{"compound": "Co-Ni compound CoNi", "space_group": "C2/m, no. 12", "method": "PET-OMat-S (machine-learned potential)", "ΔE_f [eV/atom]": 0.01}
{"compound": "In2Te (indium telluride)", "space_group": "Cm, no. 8", "method": "HSE", "remark": "doubtful: it includes the strain energy of another functional's geometry", "ΔE_f [eV/atom]": -0.17, "measured": "In2Te (orthorhombic, Pnnm): formation enthalpy -79.9 kJ/mol (298 K)"}
{"compound": "Nb-Rh-In compound Nb2Rh2In", "space_group": "I4/mmm, no. 139", "method": "MACE-MPA-0 (machine-learned potential)", "ΔE_f [eV/atom]": -0.37}
{"compound": "ScYGe2O7", "space_group": "C2, no. 5", "method": "GGA-PBEsol", "ΔE_f [eV/atom]": -2.68}
{"compound": "MoAg4", "space_group": "I4/m", "method": "GGA-PBEsol", "ΔE_f [eV/atom]": 0.49}
{"compound": "Ca2ScAgS4 (calcium scandium silver sulfide)", "space_group": "P2/m, no. 10", "method": "HSE", "remark": "doubtful: it includes the strain energy of another functional's geometry", "ΔE_f [eV/atom]": -1.77}
{"compound": "LuCr4Cu3O12 (lutetium chromium copper oxide)", "space_group": "Im-3, no. 204", "method": "GGA-PBEsol", "ΔE_f [eV/atom]": -1.78}
{"compound": "Pt-Ag compound PtAg3", "space_group": "Pm-3m, no. 221", "method": "GGA-PBEsol", "ΔE_f [eV/atom]": 0.01}